When N_O in O1 Sc3 Zn1 (space group P63/m) (1 in 6) is calculated with r²SCAN, the substitution energy is 2.21 eV.
When P_S (next to 2 Mo and 1 Zr) in Mo1 S8 W1 Zr2 (space group Pmm2) (1 in 16) is calculated with r²SCAN+D3(BJ), the substitution energy is 1.53 eV.
When Ga1 La2 Si5 (space group Amm2) is calculated with PET-MAD-S 1.6 (machine-learned potential), the bulk modulus is 68 GPa.
When the (010) face of Al1 In2 P3 (space group Cm) (18.3 Å film) is calculated with TASK, the electron affinity is 3.68 eV.
When the (100) face of P1 Sb2 Y3 (space group I4/mmm) (8.4 Å film) is calculated with GGA-PBEsol, the density of states within about 0.2 eV of the Fermi level is 0.322 states/eV per atom.
We ran GGA-PBEsol on V_Ni× (6-fold site) in Co3 Cu1 Ni2 S8 (space group R3m) (28-atom cell, from the pure elements) and found that its formation energy is 2.62 eV.
We ran LDA on the (100) face of Al1 Au1 (space group Pnma) (12.4 Å film) and found that its work function is 4.54 eV.
When Ir4MgZnAl2 (space group I4/mmm) is calculated with WC (remark: doubtful: it includes the strain energy of another functional's geometry), the formation energy is -0.60 eV/atom.
When Se_As in a sheet of As1 P3 (1 in 12) is calculated with GGA-PBEsol (remark: doubtful), the ionization potential is 5.01 eV.
We ran HSE on Co1 Pt3 Se8 (space group R-3m) and found that its calculated band gap is 0.00 eV.
We ran GGA-PBEsol on the (11-20) face of Au1 Fe1 Pt2 (space group R-3m) (8.3 Å film) and found that its surface energy is 2.04 J/m2.
When Cl4 Er1 Na1 (space group P2/c) is calculated with HSE (remark: doubtful: the run may have ended in a false, metastable or unconverged electronic or spin state), the calculated band gap is 5.02 eV.
We ran GGA-PBEsol on Hf1 Ni1 Si3 (space group Cmmm) and found that its bulk modulus is 162 GPa.
When Si_Sb in Mg1 Na1 Sb1 (space group P4/nmm) (1 in 16) is calculated with N12, the calculated widest gap near the Fermi level is 0.603 eV and the calculated gap between filled and empty levels is 0.000 eV.
We ran GGA-PBEsol on Bi_Si in titanite-type CaAlSiO4F (1 in 4) and found that its net spin moment of the cell is 1 μB and its largest spin moment on one atom is 0.234 μB.
When C1 O3 Pb1 (space group R32) is calculated with GGA-PBEsol, the hole mass (harmonic mean over directions) is 2.174 m_e.